Computed values

PdCu3 [I4/mmm, tetragonal], (100)-oriented surface, 7.4 Å thick film | BLYP | electronic density of states near the Fermi level (within about 0.2 eV) 0.315 states/eV per atom
Co3NiGe8 [C2, monoclinic] | GGA-PBEsol | electronic density of states near the Fermi level (within about 0.4 eV) 0.355 states/eV per atom
YInI6 [C2, monoclinic], 2D sheet, 3 layers thick | HISS | calculated electronic band gap 2.97 eV
Zr3Co2In3 [P31m, trigonal], neutral In self-interstitial, 24-atom supercell, referenced to the pure elements | GGA-PBEsol | formation enthalpy 2.73 eV
MnAsSe [P21/c, monoclinic] | PET-OMat-S (machine-learned potential) | compression modulus 102 GPa
TiVO4 [P21/m, monoclinic], (010)-oriented surface, 9.2 Å thick film | GGA-PBEsol | γ_surf 0.60 J/m2
Pd4Te [Fdd2, orthorhombic], (100)-oriented surface, 9.6 Å thick film | GGA-PBEsol | workfunction 4.82 eV
HfNi2Si2 [I4/mmm, tetragonal] | HSE | electronic density of states near the Fermi level (within about 0.4 eV) 0.338 states/eV per atom
AuAl [I4/mcm, tetragonal], substitutional Si impurity at the Al site, sublattice concentration 1/16 | optPBE-vdW | electronic density of states near the Fermi level (within about 0.4 eV) 0.256 states/eV per atom
vanadium(IV) oxide (VO2) [I4/m, tetragonal], (110)-oriented surface, 14.1 Å thick film | GGA-PBEsol | γ_surf 0.35 J/m2
K2MnI5 [I4mm, tetragonal] | GGA-PBEsol | largest atomic spin magnetic moment 3.770 μB
Ba2WInO6 [Fm-3m, cubic], substitutional La impurity at the Ba site, sublattice concentration 1/8 | r²SCAN | lattice parameter along the a axis 8.248 angstrom | average of the 12 shortest interatomic distances from the doping site 2.819 angstrom | per-atom volume change ΔV/V0 -0.524 %